Compound  Case  Functional  Remark  Isotropic ²⁹Si hyperfine coupling a [MHz]  Axial ²⁹Si hyperfine coupling b (A∥ = a + 2b) [MHz]
diamond cubic silicon  substitutional Zn impurity complexed with a substitutional Zn impurity, charge +1, spin 1/2, about C2h symmetry, nucleus: Si with 3 Si at 2.33 to 2.36 Å and 1 Zn at 2.41 Å, 4.05 Å from the atom with the most spin, mean of 4 alike  PBEsol on HSE06 geometries  probably depends on the cell's size; sensitive to the k-mesh; rough, as it's sensitive to the k-mesh; the isotropic part lacks core polarization  -5.14  -3.50